{"formula": "LiCuO2", "sg": "C2/m", "case": "reaction: cathode_Li", "xc": "the RPA on a reaction (on r2SCAN's orbitals, with some energies from r2SCAN)", "remark": "from its rivals", "mean voltage with Li down to 1.5 V by the RPA [V]": 2.43}
{"formula": "tetragonal Bi4Ti3O12", "xc": "the RPA on a reaction (on r2SCAN's orbitals, with some energies from r2SCAN)", "remark": "from its rivals", "mean voltage with Li down to 1.5 V by the RPA [V]": 2.19}
{"formula": "BaCu2O2", "sg": "I41/amd", "xc": "the RPA on a reaction (on r2SCAN's orbitals)", "mean voltage with Li down to 1.5 V by the RPA [V]": 1.96}
{"formula": "SrCrF4", "sg": "I4/mcm", "xc": "the RPA on a reaction (on r2SCAN's orbitals)", "mean voltage with Li down to 1.5 V by the RPA [V]": 2.32}
{"formula": "alpha-Bi2O3", "case": "reaction: cathode_Li", "xc": "the RPA on a reaction (on r2SCAN's orbitals)", "mean voltage with Li down to 1.5 V by the RPA [V]": 1.99}